Calculated properties

CrThP$_2$O$_8$ (space group P-1) by r²SCAN+U => heat of formation -2.91 eV per atom